Task: estimate the LAK on r2SCAN geometries result for an In atom (bonded to 6 O; 3.84 Å from the defect) at an O vacancy with one H 2.6 Å away (charge -1; as H on metal; the missing O was bonded to 3 In; the metals nearest to the vacant site are In at 1.7 Å, In at 1.8 Å, In at 2.3 Å, In at 3.1 Å and Ga at 3.4 Å) in amorphous phase of In-Ga-Zn-O with 2:1:1 cation stoichiometry (remark: such values missed their lab check, which had only other elements; a learned potential made the glass; it may ionize in a larger cell; metals trap two of the electrons, and in HSE06 such forms are almost never as stable as charge +1).
Answer: quadrupole coupling C_Q of ¹¹⁵In 118 MHz

Task: estimate the r2SCAN ΔSCF on HSE06 geometries result for an O atom (bonded to 3 Hf at 2.02 to 2.23 Å; 0.6 Å from the defect's centre; 3.7 Å into the amorphous HfO2 from the interface) at an O vacancy (charge +2; 3.7 Å into the amorphous HfO2 from the interface) in a stack of amorphous HfO₂ on an amorphous InGaZn₄O₇ substrate (remark: atoms' shifts narrowly missed their lab check; one small model of the interface; includes a wider rearrangement of the stack; atoms move off their sites; the defect has rebonded away from its first site).
Answer: core-level O 1s binding-energy shift (relative to the same atom without the defect) 0.83 eV

Task: estimate the HSE06 hybrid DFT result for a vacancy–tungsten defect pair (VHf–WHf) in monoclinic HfO₂ (space group P2₁/c) (charge -3, spin 1/2, about C1 symmetry, nucleus: O with 1 W at 1.85 Å and 1 Hf at 2.01 Å, 1.85 Å from the atom with the most spin).
Answer: isotropic ¹⁷O hyperfine coupling a 0.92 MHz, axial ¹⁷O hyperfine coupling b (A∥ = a + 2b) -13.1 MHz, net spin on the atom (in its Voronoi cell) 0.083 electrons and net p spin on the atom (in its PAW sphere) 0.040 electrons

Q: What does r2SCAN with a full core hole give for an O atom (neighbours Ga at 1.86 Å (which has 4 O), Ga at 1.88 Å (4 O), Ga at 1.92 Å (4 O)) in amorphous phase of In-Ga-Zn-O with 1:4:1 cation stoichiometry (pristine, quenched model 2, 1 eV broadening, energies calibrated against the measured ZnO peak) (remark: such values missed their lab check; a learned potential made the glass)?
A: The onset of the O K-edge absorption (where the cross-section reaches 0.25 Mb) is 533.13 eV, the centroid of the O K-edge absorption (over 528 to 548 eV) is 538.89 eV, the peak energy of the O K-edge absorption (1st of 3 peaks) is 534.9 eV, the peak energy of the O K-edge absorption (2nd of 3 peaks) is 538.1 eV and the peak energy of the O K-edge absorption (3rd of 3 peaks) is 542.2 eV.

Task: estimate the r2SCAN ΔSCF on r2SCAN+rVV10 geometries result for an O atom (in CH3O; bonded to C, and to 2 Zr of the surface) of reacted SiMe3(OMe) (split into C3H9Si (on O) and CH3O (on Zr)) on pristine monoclinic ZrO₂(-111) (adsorbate coverage of 0.75 per nm²) (remark: not checked against measurements; other products may be lower).
Answer: core-level O 1s binding-energy shift (relative to O bonded to C and Si in gaseous SiMe3(OMe)) -1.61 eV, initial-state part of the O 1s shift (relative to O bonded to C and Si in gaseous SiMe3(OMe)) 0.43 eV and final-state (screening) part of the O 1s shift (relative to O bonded to C and Si in gaseous SiMe3(OMe)) -2.04 eV

Task: estimate the HSE06 on r2SCAN geometries result for an O atom (bonded to 1 In and 2 Ga at 1.86 to 2.14 Å) in amorphous phase of In-Ga-Zn-O with 1:2:1 cation stoichiometry (quenched structure 6, no defects) (remark: such values missed their lab check; a learned potential made the glass).
Answer: quadrupole coupling C_Q of ¹⁷O 5.67 MHz

Q: What does r2SCAN meta-GGA give for rhodium interstitial in amorphous TeO₂ (for q = 0, averaged over cells with only the lowest-energy site of each counted) (remark: not checked against measurements; a learned potential made the glass)?
A: The solution energy (against bulk Rh) is 1.25 eV and the solution energy (against a free Rh atom) is -4.16 eV.

Task: estimate the r2SCAN on r2SCAN+rVV10 geometries result for the reaction La-O + H2 → La-H + H-O of one molecule with one La-O bond in amorphous La₂O₃ network (breaking one 2.39 Å bond picked so that both TS and product lie low in energy, where the target La has 6 bonds to O and the outgoing O has 3 to La, the breaking one meeting the others at 105° and 106°) (remark: not checked against measurements; a learned potential made the glass; the search is unsure in glasses with a metal).
Answer: energy of the molecule beside the bond before it reacts (relative to the free gas and the empty glass) 0.21 eV

Q: What does RPBE//rev-vdW-DF2 give for CH₃CH(CH₃)OH* → CH₃C(CH₃)OH* + H* on Ir(111) precovered with 2.9 PF₃/nm² (simulation cell of 1.03 nm² in the surface plane) (remark: any barrier to entering the layer is left out)?
A: The energy of the transition state relative to the gas-phase reactant is 1.00 eV.

Task: estimate the r2SCAN+rVV10 on rev-vdW-DF2 geometries result for an ordered monolayer of the phosphonic acid C4H11O3P (R-PO(OH)2 → RPO3H* + H*, R = butyl, H* on a surface anion) on bare tetragonal SrTiO3(001), TiO2-ended (areal density 2.2 nm⁻², 2-molecule supercell) (remark: not checked against measurements).
Answer: reaction energy per molecule (from the uncoated surface and the gas, negative if favourable) -3.68 eV

Task: estimate the ωB97M-V//ωB97X-D3(BJ) result for the gas-phase reaction Hf(MeCp)2(CH3)2 + cyclo[NHSiH2NHSiH2] → Hf(NHSiH2NHSiH2(cyclo[C(CH3)CHCHCHCH]))(MeCp)(CH3)2 (second reactant: a molecular model of a silazane ring of two Si; surface modeled: silicon nitride).
Answer: Eckart tunneling factor at the highest transition state (100 °C) 1, Eckart tunneling factor at the highest transition state (200 °C) 1, Eckart tunneling factor at the highest transition state (300 °C) 1 and Eckart tunneling factor at the highest transition state (400 °C) 1

Task: estimate the binary-encounter-Bethe (BEB) theory on G0W0 levels//ωB97X-D3(BJ) result for gaseous SnF3 (name: tin trifluoride) (remark: not checked against measurements).
Answer: total electron-impact ionization cross section at 12 eV 0.0206 Å², total electron-impact ionization cross section at 15 eV 0.153 Å², total electron-impact ionization cross section at 20 eV 1.36 Å², total electron-impact ionization cross section at 30 eV 3.50 Å², total electron-impact ionization cross section at 50 eV 5.65 Å² and total electron-impact ionization cross section at 70 eV 6.49 Å²

Q: What does harmonic transition-state theory on optB88-vdW//rev-vdW-DF2 give for the reaction Si2Cl6* → 2 SiCl3* on Si-terminated NbSi2(10-12) precovered with 5.2 Br per nm² (1.53 nm² cell) (remark: the same calculation in rev-vdW-DF2 missed its lab check on clean surfaces' barriers; the barrier may be too low, as DFT didn't follow the whole path; may be too fast, as any rise to the separated fragments isn't counted)?
A: The log10 of the reaction probability per collision from the gas (300 °C, if the layer doesn't block it) is -11.8.

Q: What does r2SCAN meta-GGA give for the Mn_Rh–Mn_Rh defect pair in Rh (space group Fm-3m) (supercell of 108 sites, antiferromagnetically aligned pair, relaxed distance 4.65 Å, unrelaxed 4.66 Å, 2 shared host neighbours) (remark: this functional magnetizes the host in some of these cells, perhaps spuriously)?
A: The magnetic moment of Mn is 3.72 μB.

Q: What does r2SCAN molecular dynamics give for the recoil ejection of B from the surface of unsupported ML h-BN (single trajectory, 21.0 eV given to the B on top of the slab (3 B-N bonds to the surface), directed 25° off the outward normal along a random unobstructed azimuth, 4.06 nm² lateral cell, 0 K)?
A: The gain in potential energy (at 3.34 fs) is 3.39 eV, the gain in potential energy (at 6.62 fs) is 8.57 eV, the gain in potential energy (at 10.61 fs) is 12.19 eV, the gain in potential energy (at 15.41 fs) is 13.60 eV, the gain in potential energy (at 20.91 fs) is 14.85 eV and the gain in potential energy (at 28.61 fs) is 16.08 eV.

Q: What does r2SCAN meta-GGA give for Si₃Ge (P-4m2) doped to a level of 3.8×10²⁰/cm³ by replacing 1.04% of its Si with P (ordered alloy, periodic array of neutral dopants, site beside 4 Si, at the undoped r2SCAN lattice, site symmetry -42m) (remark: not checked against measurements; another form is close in energy, and other methods may prefer it)?
A: The mean nearest-neighbor distance of P is 2.355 Å, the displacement of P from the lattice site is 0.00 Å and the mean nearest-neighbor distance of the replaced atom in the undoped host is 2.362 Å.

Q: What does LAK ΔSCF on r2SCAN geometries give for a Ga atom (with a share of the trapped electrons; neighbours O at 1.92, 1.94, 2.00 and 2.04 Å; nearest metal Ga at 2.49 Å; 3.25 Å from the defect) at interstitial H (charge -1; as a hydroxyl; nearest metals Ga at 2.4 Å, In at 2.6 Å, Ga at 2.7 Å, Ga at 2.8 Å and Ga at 3.1 Å) in amorphous In-Ga oxide (In:Ga = 1:2) (remark: not checked against measurements; a learned potential made the glass; metals trap two of the electrons, and in HSE06 such forms are almost never as stable as charge +1; includes a lasting rearrangement of the glass; without the cell's charged background, about 0.2 eV higher per unit of positive charge)?
A: The core-level Ga 2p binding-energy shift (relative to its element's mean in the defect-free film) is -0.24 eV.

Task: estimate the RPBE//rev-vdW-DF2 result for atomic Cl adsorbed on Al/Co-terminated CoAl(110) precovered with 5.5 C2H5 per nm² (0.91 nm² cell) (remark: the same calculation in rev-vdW-DF2 missed its lab check on clean surfaces; the layer rearranges into a higher form than its reference, and a lower one may exist; the search may have missed a lower arrangement of the layer).
Answer: adsorption energy (negative if bound) -2.63 eV and change in adsorption energy from the clean surface (positive if weaker) 0.61 eV

Q: What does r2SCAN+rVV10 give for 6L WS₂ with AbA/CaC/BcB/CaC/AbA/BcB stacking (stacking written from the bottom layer up, anion sites capitalized)?
A: The spacing between the facing atomic planes of layers 1 and 2 (from the bottom) is 3.132 Å, the spacing between the facing atomic planes of layers 2 and 3 (from the bottom) is 3.121 Å, the spacing between the facing atomic planes of layers 3 and 4 (from the bottom) is 3.119 Å, the spacing between the facing atomic planes of layers 4 and 5 (from the bottom) is 3.121 Å and the spacing between the facing atomic planes of layers 5 and 6 (from the bottom) is 3.132 Å.

Q: What does HSE06 hybrid DFT give for C_O + H near the interface of amorphous Al₂O₃ on amorphous InGaZnO₄ (0.1 Å into the a-InGaZnO₄ from interface 2) (remark: one site in one model; includes a wider rearrangement of the stack; an unsure charge correction; its depth differs with its charge; the passivant doesn't stay bonded at the defect; not checked against measurements)?
A: The binding energy (positive if bound) relative to interstitial H 4.7 Å into the amorphous InGaZnO4 (Fermi level at the VBM of amorphous InGaZnO4) is -0.58 eV and the binding energy (positive if bound) relative to interstitial H 4.7 Å into the amorphous InGaZnO4 (Fermi level at mid-gap of amorphous InGaZnO4) is -0.58 eV.

Q: What does DFT (PBEsol) give for monoclinic (P21/c) HfO2 with N on 1.56% of the anion sites and H on 1.56% of the anion sites (stress-free, Hf32O62NH cell) (remark: not checked against measurements)?
A: The shortest edge of the pseudocubic cell is 5.101 Å, the middle edge of the pseudocubic cell is 5.171 Å and the longest edge of the pseudocubic cell is 5.275 Å.

Task: estimate the r2SCAN molecular dynamics result for one impact of a neutral 25 eV Cl atom on clean Si(100) surface with the p(2×2) buckled-dimer reconstruction (incidence: normal, aim offset: 0.1 Å from the highest Si, impact parameters: 0.10 Å (Si, top) and 1.82 Å (Si, 1.4 Å below top), slab: 0 K) (remark: the slab is thin for this impact; one trajectory, not a mean).
Answer: greatest depth of the Cl (below the host's highest atom, negative above it) 0.72 Å

Task: estimate the DFT (PBEsol) result for Al-site Ni at the [1-10] symmetric tilt Σ3 (112) grain boundary in CsCl-type IrAl (1 solute atom per 0.88 nm²) (remark: not checked against measurements).
Answer: Rice-Wang change in the work of separation per solute atom (negative if embrittling) (solute at its most stable site on either fracture surface) 0.96 eV

Q: What does r2SCAN-D4/SMD//B3LYP-D4 with 12 explicit outer waters give for the aqueous reaction [WO₃(OH)]⁻ + C₆H₅NO₂ → [WO₂(C₆H₄NO₂)(OH)₂]⁻ (ligand, in any protonation state: picolinate) (remark: not checked against measurements, and ωB97M-V/SMD's mean absolute error on binding constants is 2.5 log units)?
A: The log10 of the equilibrium constant at 25 °C is 1.7.

Q: What does r2SCAN molecular dynamics give for the recoil ejection of MoS from the surface of initially bare Mo(100), then modified (added S: 7.6 per nm²) (kick along the outward normal to the group MoS as a whole with ligands that it shared with its neighbours, which has 9 Mo-Mo, 3 Mo-S and 4 S-Mo bonds to the surface and whose Mo lies 1.25 Å below the highest atom, 0.79 nm² cell at 0 K, one trajectory after a recoil of 10.25 eV)?
A: The force pulling the MoS back (at 145.3 fs) is 1.01 eV/Å, the force pulling the MoS back (at 181.69 fs) is 0.48 eV/Å and the force pulling the MoS back (at 223.14 fs) is 0.26 eV/Å.

Q: What does PW6B95-D3(BJ)//ωB97X-D3(BJ) give for the product complex for the gas-phase protonolysis reaction MoH(O)₂Cl + H₂ → MoH₂(O)₂ + HCl (singlet state) (remark: not checked against measurements)?
A: The enthalpy at 298 K relative to the separated reactants is 114.7 kJ/mol.

Task: estimate the binary-encounter-Bethe (BEB) theory on G0W0 levels//ωB97X-D3(BJ) result for gaseous GeMe3(CH2Ph) (name: (benzyl)trimethylgermane) (remark: not checked against measurements).
Answer: electron energy at the peak of the ionization cross section 69 eV

Task: estimate the ωB97M-V/SMD//B3LYP-D4 result for transition state 2 in the aqueous-phase scission of the Si-Si bond of Si(SiH₃)F₂-SiH₃, a cluster model of Si, by the F⁻ anion (2 further explicit waters, etchant at 1 mol/L, associative path; at this point: Si-O forms and Si-Si breaks).
Answer: Si-Si Wiberg bond order (bond to the leaving group) 0.08, intrinsic atomic orbital charge on the central Si 1.62 e, intrinsic atomic orbital charge on the leaving Si -0.28 e and Si-O Wiberg bond order (forming bond) 0.08

Task: estimate the PBE0-D3(BJ)/SMD//B3LYP-D4 result for Si–F bond cleavage in Si(OH)₃-F by OH⁻ in aqueous solution (explicit solvation by 6 further H2O, 1 mol dm⁻³ etchant, associative mechanism as an alternative to the lowest route found) (remark: this method missed its lab check).
Answer: Gibbs energy barrier at 25 °C (largest rise from the reactants or any minimum reached first) 62.0 kJ/mol

Q: What does LAK ΔSCF on r2SCAN geometries give for an O atom (bonded to 2 Hf at 2.11 to 2.26 Å and 2 Zr at 2.20 to 2.32 Å; 2.7 Å from the defect's centre; 3.8 Å into the orthorhombic Hf0.5Zr0.5O2 from the electrode's outer plane that the polarization points towards) at an O vacancy (4.1 Å into the orthorhombic Hf0.5Zr0.5O2 from the electrode's outer plane that the polarization points towards) in a stack of W(001)/o-Hf₀.₅Zr₀.₅O₂/W(001) capacitor (remark: atoms' shifts narrowly missed their lab check; one small model of the interface; the shift's zero is unsure by a few tenths of an eV)?
A: The core-level O 1s binding-energy shift (relative to the mean line 3 to 5.5 Å from the metal in the orthorhombic Hf0.5Zr0.5O2 without the defect) is 0.04 eV.

Q: What does HSE06-D3(BJ) on r2SCAN+rVV10 geometries give for O₂ (one molecule) on pristine free-standing single-layer InSe (physisorbed) (remark: the molecule can also react with the sheet)?
A: The net spin moment is 2 μB and the computed gap between the filled and empty levels at Γ (in a periodic sheet of 64 atoms) is 2.51 eV.

Task: estimate the r2SCAN meta-GGA result for one He atom captured by the Ta monovacancy in TaC (space group Fm-3m) (remark: not checked against measurements).
Answer: log10 of the vacancies per host atom needed to trap half of the He (100 °C) -67.5, log10 of the vacancies per host atom needed to trap half of the He (400 °C) -37.5 and log10 of the vacancies per host atom needed to trap half of the He (800 °C) -23.6